DFT results

formula	functional	remark	result
P63/m Si3N4(10-10) on R-3m Bi2Te2S(0001)	r²SCAN+rVV10 with HSE06 band edges	-	E_v(Si₃N₄) - E_v(Bi₂Te₂S) -1.21 eV
AgAlS₂(110) [I-42d] on top of AgGaS₂(110) [I-42d], coincidence cell 3	r²SCAN+rVV10	this method missed its lab check	E_v(AgAlS₂) - E_v(AgGaS₂) -0.28 eV; E_c(AgAlS₂) - E_c(AgGaS₂) 0.67 eV